DFT results

Formula	Space group	Theory	Average volume per atom [Å³ per atom]
Ta<sub>10</sub>Al<sub>6</sub>B	P-31m	r2SCAN meta-GGA	16.3
C<sub>13</sub>H<sub>11</sub>N<sub>3</sub>O<sub>2</sub>Os	P-1	r2SCAN+rVV10	9.8